Calculated properties

We ran r2SCAN+rVV10 on MoOCl4 adsorbed on the clean NiSi(010) surface, indexed in the Pnma setting with b shortest (associative (non-dissociative) adsorption at 0.89 nm⁻²) (remark: the thin slab distorts; the surface is metastable, as it has a lower form; at best metastable, as a reacted form is lower in r2SCAN+rVV10) and found that its net QTAIM charge of the adsorbate is -1.98 e and its work function change upon adsorption is 0.74 eV.
We ran r2SCAN+rVV10 on H2S adsorbed on bare θ-TaN(0001), ending in Ta (coverage 1.12 per nm², intact) (remark: the surface is metastable, as it has a lower form; at best metastable, as a reacted form is lower in r2SCAN+rVV10) and found that its net QTAIM charge of the adsorbate is -0.41 e and its work function change upon adsorption is -0.79 eV.
When SiMe3(NMe2) adsorbed on hydroxylated bixbyite In2O3(111), with 3.4 bridging OH per nm² (associative (non-dissociative) adsorption at 0.56 nm⁻²) is calculated with r2SCAN+rVV10, the net QTAIM charge of the adsorbate is 0.05 e and the vacuum energy level shift on adsorption is -0.22 eV.
When SiMe3(NEt2) adsorbed on bare monoclinic WO3(001) (associative (non-dissociative) adsorption at 0.92 nm⁻²) is calculated with r2SCAN+rVV10 (remark: the gap nearly closes, so it's sensitive to the cell and method; at best metastable, as a reacted form is lower in r2SCAN+rVV10), the net QTAIM charge of the adsorbate is 0.32 e, the vacuum energy level shift on adsorption is -1.29 eV and the absolute Hirshfeld spin moment of the adsorbate is 0.25 μ_B.